Calculated properties

Q: What does CCSD(T)//ωB97X-D3(BJ) give for the gas-phase dissociative ionization e⁻ + InBr3(SMe2) → InBr3⁺ + Me2S + 2 e⁻ (remark: not checked against measurements)?
A: The thermochemical threshold Eth(0 K) is 11.36 eV.

Q: What does r²SCAN-D4//ωB97X-D3(BJ) give for the gas-phase dissociative ionization e⁻ + GeCl(NMe2) → GeCl + NMe2⁺ (rearranged) + 2 e⁻ (remark: not checked against measurements)?
A: The thermochemical threshold Eth(0 K) is 9.16 eV.

Q: What does B2GP-PLYP-D3(BJ)//ωB97X-D3(BJ) give for the gas-phase dissociative electron attachment e⁻ + ZrCl4(NCMe) → ZrCl3(NCMe) + Cl⁻ (NCMe: acetonitrile) (remark: not checked against measurements)?
A: The thermochemical threshold Eth(0 K) is 1.05 eV.

Task: estimate the CCSD(T)//ωB97X-D3(BJ) result for the gas-phase ion-pair formation e⁻ + SnCl3(OSiH3) → SnCl3⁻ + SiH3O⁺ (rearranged) + e⁻ (remark: not checked against measurements).
Answer: thermochemical threshold Eth(0 K) 6.00 eV

Task: estimate the CCSD(T)//ωB97X-D3(BJ) result for the gas-phase dissociative ionization e⁻ + GaF3(OMe2) → GaF2(OMe2)⁺ + F + 2 e⁻ (remark: not checked against measurements).
Answer: thermochemical threshold Eth(0 K) 12.69 eV

Task: estimate the B2GP-PLYP-D3(BJ)//ωB97X-D3(BJ) result for the gas-phase dissociative ionization e⁻ + CoCp(CO)(thf) → Co(CO)(thf)⁺ + Cp + 2 e⁻ (thf: tetrahydrofuran) (remark: not checked against measurements; the double hybrid and the other functionals disagree; a ground state's spin is unsure; spin-contaminated).
Answer: thermochemical threshold Eth(0 K) 7.93 eV

Q: What does PBE0-D3(BJ)//ωB97X-D3(BJ) give for the gas-phase dissociative electron attachment e⁻ + GaMe3(thf) → GaMe2(thf) + CH3⁻ (thf: tetrahydrofuran) (remark: not checked against measurements)?
A: The thermochemical threshold Eth(0 K) is 3.35 eV.

Q: What does ωB97M-V//ωB97X-D3(BJ) give for the gas-phase ion-pair formation e⁻ + W(NtBu)(NMe2) → W(NtBu)⁻ + NMe2⁺ (rearranged) + e⁻ (remark: not checked against measurements; a ground state's spin is unsure)?
A: The thermochemical threshold Eth(0 K) is 8.52 eV.

Task: estimate the PBE0-D3(BJ)//ωB97X-D3(BJ) result for the gas-phase ion-pair formation e⁻ + NbCl5(C2H4) → NbCl5⁻ + C2H4⁺ + e⁻ (remark: not checked against measurements).
Answer: thermochemical threshold Eth(0 K) 7.31 eV

Task: estimate the B2GP-PLYP-D3(BJ)//ωB97X-D3(BJ) result for the gas-phase dissociative electron attachment e⁻ + Co(CO)(NO)(NCMe) → Co(CO)(NCMe)⁻ (rearranged) + NO (NCMe: acetonitrile) (remark: not checked against measurements; a ground state's spin is unsure).
Answer: thermochemical threshold Eth(0 K) 1.01 eV

Task: estimate the r²SCAN-D4//ωB97X-D3(BJ) result for the gas-phase dissociative ionization e⁻ + NMe2Pr → nPr + NMe2⁺ (rearranged) + 2 e⁻ (parent molecule: N,N-dimethylpropylamine).
Answer: thermochemical threshold Eth(0 K) 8.86 eV

Q: What does CCSD(T)//ωB97X-D3(BJ) give for the gas-phase ion-pair formation e⁻ + InMe(OSiMe3) → In(OSiMe3)⁺ + CH3⁻ + e⁻ (remark: not checked against measurements)?
A: The thermochemical threshold Eth(0 K) is 9.02 eV.